Calculated properties

1. tetragonal Ba2SrTi3O9 (P4mm): rigid-ion Morse (force field) (remark: doubtful; without LO-TO splitting) ω_max(Γ) 698 cm-1
2. tetragonal ordered Si0.25Ge0.75 (P-4m2): GFN1-xTB (tight binding) (remark: without LO-TO splitting) ω_max(Γ) 319 cm-1
3. hexagonal BaAlSi (P-6m2), biaxially strained by -1.5% in the (0001) plane, cell otherwise fixed: PET-OMAD-S (machine-learned potential) (remark: without LO-TO splitting) ω_max(Γ) 431 cm-1
4. L10 PdFe (P4/mmm): EAM (force field) (remark: without LO-TO splitting) ω_max(Γ) 243 cm-1